[optB88-vdW] FeB-type zirconium monogermanide: average DOS within approximately ±0.4 eV of the Fermi level = 0.328 states/eV per atom
[MACE-MPA-0 (machine-learned potential)] niobium hemicarbide (Nb2C) [#164]: heat of formation = -0.53 eV per atom [experiment: Nb2C (Mo2C type, hexagonal, P63/mmc): formation enthalpy -190 kJ/mol (298 K)]
[PET-OMat-S (machine-learned potential)] ordered Cr4In0.5Ga0.5 [#85], superlattice, 2/2 stacking: heat of formation = 0.17 eV per atom
[PBEsol+DMFT] Ni3Sb [P63/mmc]: maximum long-time d-shell magnetic moment in the paramagnetic phase = 0.086 Bohr magnetons, largest equal-time local magnetic moment of any d shell = 0.975 Bohr magnetons, quasiparticle mass renormalization = 1.510
[DD-RSH-CAM] tin(II) oxide (SnO) [#57]: calculated energy gap = 2.44 eV [experiment: SnO (P4/nmm): band gap 0.7 eV (indirect, optical absorption)]
[B1WC] CsTbS2 [#166]: highest spin moment of any atom = 5.876 Bohr magnetons
[GGA-PBEsol] MnCo2Sn [#123]: single-crystal elastic constant C13 = 164.6 GPa, single-crystal elastic constant C33 = 247.5 GPa, single-crystal elastic constant C44 = 133.1 GPa, highest spin moment of any atom = 3.168 Bohr magnetons, polycrystalline Poisson's ratio ν (Hill average) = 0.302, longitudinal sound speed in the polycrystalline material = 5.718 km s⁻¹ [experiment: MnCo2Sn (L2_1, Fm-3m): ordered moment 4 μB (for Mn)]
[TASK] ordered BaMo0.5W0.5O4 [#13], superlattice, 2/2 stacking (remark: doubtful): average electron effective mass = 3.47 m_0
[rVV10] LuTaS4 [#10]: heat of formation = -1.47 eV per atom
[sX-LDA] ordered InSeTe0.5S0.5 [#12], superlattice, 2/2 stacking (remark: doubtful: the gap is so narrow that the bands may be crossed or inverted): calculated energy gap = 0.14 eV
[r2SCAN meta-GGA] beta-mercury(II) sulfide [#216]: G_VRH = 14.66 GPa, polycrystalline Young's modulus (Hill) = 40.57 GPa, single-crystal elastic constant C11 = 68.36 GPa, single-crystal elastic constant C12 = 53.19 GPa, single-crystal elastic constant C44 = 22.74 GPa, polycrystalline Poisson's ratio ν (Hill average) = 0.384 [experiment: C11 81.3 GPa (β, 300 K), C12 62.2 GPa (β, 300 K), C44 26.4 GPa (β, 300 K)]
[HSE06+D3] Sb2S2Te, sheet, two layers, parallel, S over Sb: calculated energy gap = 1.47 eV